[optB88-vdW] monoclinic RhPoBr in #12, 2D sheet, layer number N = 1: calculated smallest direct gap = 1.021 eV
[HISS] orthorhombic InGaSe2 in #25, 2D sheet, layer number N = 1: calculated smallest direct gap = 2.952 eV
[r²SCAN] hexagonal KAuCl2 in #194, (11-20) slab, 7.4 Å thick: calculated smallest direct gap = 3.948 eV
[HISS] rhombohedral InGa3BP5 in #160: calculated smallest direct gap = 1.232 eV, hole effective mass m_h* harmonically averaged over directions = 0.301 m0
[r²SCAN] tetragonal MgAc2O4 in #139: calculated smallest direct gap = 3.137 eV
[HSE] monoclinic MgZnSi2O6 in #15, (001) slab, 9.9 Å thick: calculated smallest direct gap = 4.365 eV
[HSE] SrS3 in Aea2, (100) surface, 16.9 Å film: calculated smallest direct gap = 2.172 eV
[DFT-LDA] orthorhombic KLiCu2Br4 in #23, (001) slab, 12.5 Å thick: calculated smallest direct gap = 2.011 eV